Computed values

formula  system  theory  remark  result
elementary step *SiOC(CH₃)(CHC(CH₃)(O)) → *acac + *Si over Ru(0001)  acac: acetylacetonate  harmonic transition-state theory on RPBE//rev-vdW-DF2  -  log10 of the forward rate coefficient in s⁻¹ at 200 °C 7.6; log10 of the forward rate coefficient in s⁻¹ at 300 °C 8.6; log10 of the forward rate coefficient in s⁻¹ at 400 °C 9.2; lg(k_rev/s⁻¹) at 300 °C, site-normalised, unit coverages 8.4
reaction Ni(iPr-amd)2* → Ni(CH3CH(CH2)NC(CH3)NCH(CH3)CH3)(iPr-amd)* + H* on Al/Ni-terminated NiAl(110)  iPr-amd: N,N'-diisopropylacetamidinate  harmonic transition-state theory on optB88-vdW//rev-vdW-DF2  the same calculation in rev-vdW-DF2 missed its lab check on barriers  log10 of the forward rate coefficient in s⁻¹ at 200 °C 2.6; log10 of the forward rate coefficient in s⁻¹ at 300 °C 4.4; log10 of the forward rate coefficient in s⁻¹ at 400 °C 5.7; lg(k_rev/s⁻¹) at 300 °C, site-normalised, unit coverages -2.2; log10 γ at 300 °C, γ = reaction probability per gas-surface collision 0.0